Calculated properties

ωB97M(2)//PBE0-D3(BJ) predicts that the gas-phase reaction SiH2Br2 + HF → SiHFBr2 + H2 (remark: not checked against measurements; the barrier from the reactants' complex may be much higher) has a one-step activation enthalpy at 298 K relative to the separated reactants of 132.5 kJ/mol. rev-vdW-DF2//PBE0-D3(BJ) predicts that the gas-phase reaction Zr(CH3O)(MeCp)2(CH3) → Zr(HCHO)(MeCp)2 + CH4 (remark: the same calculation in ωB97M-V missed its lab check on main-group barriers) has an enthalpy barrier at 298 K for one step of 115.3 kJ/mol. PBE0-D3(BJ) predicts that the gas-phase reaction AsH2(NCO) → AsH + HNCO (remark: not checked against measurements; the products need a change of spin) has a one-step enthalpic barrier at 298 K of 205.0 kJ/mol and an entropy of activation at 298 K and 1 bar (one step) of 1 J/(mol K). PW6B95-D3(BJ)//ωB97X-D3(BJ) gives the gas-phase reaction of NbF5 with CH3CH(CH3)OH to form Nb(CH3CH(CH3)O)F4 by proton transfer and HF elimination (remark: the same calculation in ωB97M-V missed its lab check on activation energies) an activation enthalpy at 298 K relative to the separated reactants on the singlet surface of -7.3 kJ/mol. CCSD(T)//PBE0-D3(BJ) predicts that the gas-phase reaction SiH3I → SiHI + H2 (remark: the same calculation in ωB97M-V missed its lab check on main-group barriers) has an enthalpy barrier at 298 K for one step of 249.0 kJ/mol. ωB97M(2)//PBE0-D3(BJ) predicts that the gas-phase reaction Ti(OMe)4 + NH3 → Ti(NH2)(OMe)3 + MeOH (remark: not checked against measurements; the saddle lies below the separated products; the barrier from the reactants' complex may be much higher) has a one-step activation enthalpy at 298 K relative to the separated reactants of 51.0 kJ/mol. PBE0-D3(BJ)//ωB97X-D3(BJ) predicts that the Cu(CH3N(CH2)CH2CH(CH3)O)(dmap) + H2 product channel of the gas-phase Cu(dmap)2 + H reaction (dmap: 1-dimethylamino-2-propoxide) (remark: the same calculation in ωB97M-V missed its lab check on activation energies; spin-contaminated) has an activation enthalpy at 298 K relative to the separated reactants on the singlet surface of 10.8 kJ/mol. CCSD(T)//PBE0-D3(BJ) gives the gas-phase reaction SiBr4 + H2O → SiBr3(OH) + HBr (remark: not checked against measurements; the barrier from the reactants' complex may be much higher) a one-step activation enthalpy at 298 K relative to the separated reactants of 85.8 kJ/mol. ωB97M-V//ωB97X-D3(BJ) (ωB97X-V for some structures) predicts that the gas-phase reaction MoOCl4 + Si(OH)(OSiH3)3 → Mo(OSi(OSiH3)3)(OH)Cl4 (second reactant: a molecular model of a lone silanol; surface modeled: silica) (remark: not checked against measurements) has an activation enthalpy at 298 K relative to the separated reactants on the singlet surface of 95.6 kJ/mol. ωB97M-V//ωB97X-D3(BJ) gives the gas-phase abstraction Ru(C6H6)(chd) + NH2 → Ru(cyclo[CH2CHCHCHCHCH])(C6H6) + NH3 (chd: 1,3-cyclohexadiene) (remark: this method missed its lab check on activation energies) an enthalpy barrier at 298 K with respect to the free reactants on the doublet potential energy surface of 11.4 kJ/mol. PBE0-D3(BJ)//ωB97X-D3(BJ) predicts that the reaction SiH2I2(g) + Si2H6(g) → SiH3SiHI2(g) + SiH4(g) (remark: not checked against measurements) has an activation enthalpy at 298 K relative to the separated reactants on the singlet surface of 213.3 kJ/mol. ωB97M(2)//PBE0-D3(BJ) gives the gas-phase reaction InH2(CF3) → InH + CHF3 (remark: not checked against measurements) a one-step enthalpic barrier at 298 K of 231.6 kJ/mol.